1. bcc Fe (Im-3m), Si substituting for Fe, 1 in 32: r2SCAN+rVV10 D(E) averaged from about 0.4 eV below to about 0.4 eV above EF 0.699 states/eV per atom, spin polarization near the Fermi level -50.55 %, total spin magnetic moment of the cell 79.77 μB, max. atomic spin moment ms 2.780 μB
2. Y8GeAs3Te4 (R-3m), Se substituting for Te (site 1 of 2), 1 in 8: DFT (PBEsol) D(E) averaged from about 0.4 eV below to about 0.4 eV above EF 0.321 states/eV per atom
3. In₂Au (Fm-3m, no. 225), Mg_Au, 1 in 8: DFT (r2SCAN) D(E) averaged from about 0.4 eV below to about 0.4 eV above EF 0.334 states/eV per atom
4. Ca2Mg3Au2Ga (Cm): hybrid DFT (HSE06) D(E) averaged from about 0.4 eV below to about 0.4 eV above EF 0.402 states/eV per atom
5. In₃Ru (Pnma, no. 62): DFT (r2SCAN) D(E) averaged from about 0.4 eV below to about 0.4 eV above EF 0.350 states/eV per atom
6. Y5Si3 (I4/mcm), neutral Si vacancy (10-fold site), 32-atom cell: DFT (PBEsol) (remark: doubtful: it relaxed to a cell whose proportions differ from the given one's by over 8%) D(E) averaged from about 0.4 eV below to about 0.4 eV above EF 1.141 states/eV per atom
7. NbZrHf₂N₄ (R-3m, no. 166), Pb_Zr, 1 in 4: MS-PBEl D(E) averaged from about 0.4 eV below to about 0.4 eV above EF 0.327 states/eV per atom
8. Hf₂BTe (R-3m, no. 166), Te_B (q = 0), 28-atom cell: MS-PBEl D(E) averaged from about 0.4 eV below to about 0.4 eV above EF 0.348 states/eV per atom
9. TlPt₅P (P4/mmm, no. 123): DFT (r2SCAN) D(E) averaged from about 0.4 eV below to about 0.4 eV above EF 0.235 states/eV per atom
10. GaRh₉W₂ (P4/mmm, no. 123), Si_Ga, 1 in 4: BEEF-vdW D(E) averaged from about 0.4 eV below to about 0.4 eV above EF 0.682 states/eV per atom
11. AlCuNiCo (F-43m, no. 216), Ge_Al, 1 in 8: DFT (PBEsol) D(E) averaged from about 0.4 eV below to about 0.4 eV above EF 0.833 states/eV per atom
12. SiTe (R-3m, no. 166), Al_Si, 1 in 14: DFT (LDA) D(E) averaged from about 0.4 eV below to about 0.4 eV above EF 0.126 states/eV per atom